First-principles data

Formula	Space group	System	Method	Remark	Substitution energy [eV]
BiInCs2I6	R-3, rhombohedral	antimony atom occupying a bismuth lattice site, 1 out of 4	PET-OMat-S (machine-learned potential)	-	0.35
Ga7P2Sb5	Cm, monoclinic	tin atom occupying a gallium lattice site (site 1 of 7), 1 out of 21	PBEsol	-	0.97
InSr2SbO6	P2_1/c, monoclinic	sulfur atom occupying an oxygen lattice site (site 3 of 3), 1 out of 24	AM05	doubtful: it includes the strain energy of another functional's geometry	3.36
Ca5Ir3O12	P-62m	P substituting for O (5-fold site), 1 in 24	HSE06	-	5.48
Ca3Pt2In3	P31m	Ir substituting for Pt, 1 in 6	PBEsol	-	1.33
Sn2In3CoCa3	P-62m, hexagonal	cadmium atom occupying a tin lattice site, 1 out of 6	r²SCAN+SOC	-	0.43
PdPtFe4	F-43m, cubic	manganese atom occupying an iron lattice site, 1 out of 16	r2SCAN	doubtful	0.25
Co3MnHf2	P6_3/mmc, hexagonal	niobium atom occupying a hafnium lattice site, 1 out of 12	MACE-MPA-0 (machine-learned potential)	not the ground state	0.53
hafnium triselenide	P2_1/m, monoclinic	tungsten atom occupying a selenium lattice site (site 1 of 3), 1 out of 24	PET-MAD-S 1.6+D3(BJ) (machine-learned potential)	-	1.78
Pt2SnTiS8	P2/m, monoclinic	rhodium atom occupying a platinum lattice site (site 1 of 2), 1 out of 4	LDA	doubtful: it includes the strain energy of another functional's geometry	0.18
Pt4RuLa7	Cm, monoclinic	nickel atom occupying a platinum lattice site (site 4 of 4), 1 out of 12	HSE06	doubtful: it includes the strain energy of another functional's geometry	2.07
Ca2Ni4InSb3	C222	Sr substituting for Ca, 1 in 6	AM05	doubtful: it includes the strain energy of another functional's geometry	-0.10
NiPt3Ti4Ge4	R3m, rhombohedral	palladium atom occupying a nickel lattice site, 1 out of 4	optB88-vdW	doubtful: it includes the strain energy of another functional's geometry	0.05
La3Au3Sb4	I-43d	Ag substituting for Au, 1 in 12	SevenNet-0 (machine-learned potential)	-	0.62
Zr3GeN	Cmcm	C substituting for N, 1 in 6	TM	doubtful: it includes the strain energy of another functional's geometry	1.86
gamma-trititanium pentoxide	-	nitrogen atom occupying an oxygen lattice site (site 1 of 3), 1 out of 20	SevenNet-l3i5 (machine-learned potential)	-	2.30